Calculated properties

Q: What does AM05 give for CuSrBaAs$_2$ (Cmc2$_1$, no. 36)?
A: The mean density of states in a window of roughly ±0.2 eV centred on E$_F$ is 0.631 states/eV per atom.

Q: What does rVV10 give for PtZrSe$_2$Te$_2$ (P3m1, no. 156) (uniaxial [11$\bar{2}$0] strain of -0.75%)?
A: The mean density of states in a window of roughly ±0.2 eV centred on E$_F$ is 0.236 states/eV per atom, the elastic strain energy is 0.386 meV atom⁻¹ and the uniaxial normal stress (compression negative) is -0.624 GPa.

Task: estimate the rev-vdW-DF2 result for ε-SnAg$_3$ (Pmmn, no. 59) (uniaxial [010] strain of -1.5%) (remark: doubtful).
Answer: mean density of states in a window of roughly ±0.2 eV centred on E$_F$ 0.271 states/eV per atom

Q: What does AM05 give for Al$_2$RhTi (P4mm, no. 99)?
A: The mean density of states in a window of roughly ±0.2 eV centred on E$_F$ is 0.755 states/eV per atom and the average band velocity magnitude at E$_F$ is 2.388 10⁵ m/s.

Task: estimate the LDA (VWN) result for Au$_5$Ta (C2/m, no. 12) (under biaxial strain of -1.5% in the (001) plane).
Answer: mean density of states in a window of roughly ±0.2 eV centred on E$_F$ 0.458 states/eV per atom

Task: estimate the DFT (r2SCAN) result for Pd$_2$Mo$_3$V$_3$ (R32, no. 155).
Answer: mean density of states in a window of roughly ±0.2 eV centred on E$_F$ 1.264 states/eV per atom

Q: What does WC give for TaWMo2P4 (Amm2)?
A: The mean density of states in a window of roughly ±0.2 eV centred on E$_F$ is 0.378 states/eV per atom.

Q: What does PBEsol+D3(BJ) give for AlTe (Fm$\bar{3}$m, no. 225)?
A: The mean density of states in a window of roughly ±0.2 eV centred on E$_F$ is 0.430 states/eV per atom and the average band velocity magnitude at E$_F$ is 10.19 10⁵ m/s.

Task: estimate the DFT (r2SCAN) result for Sr2MgAlIn2 (Cm) (+2.25% uniaxial strain along [010]).
Answer: mean density of states in a window of roughly ±0.2 eV centred on E$_F$ 0.385 states/eV per atom, elastic strain energy 3.168 meV atom⁻¹ and uniaxial normal stress (compression negative) 1.478 GPa

Task: estimate the MS-PBEl result for TiMo$_2$Si$_3$ (Amm2, no. 38) (uniaxial [010] strain of +1.5%).
Answer: mean density of states in a window of roughly ±0.2 eV centred on E$_F$ 0.151 states/eV per atom, elastic strain energy 2.992 meV atom⁻¹ and uniaxial normal stress (compression negative) 4.620 GPa

Task: estimate the HISS result for Mo$_5$W$_2$Ta (I4/mmm, no. 139).
Answer: mean density of states in a window of roughly ±0.2 eV centred on E$_F$ 0.371 states/eV per atom

Q: What does WC give for Ta2CrFe (Fm-3m)?
A: The mean density of states in a window of roughly ±0.2 eV centred on E$_F$ is 0.473 states/eV per atom and the average band velocity magnitude at E$_F$ is 3.105 10⁵ m/s.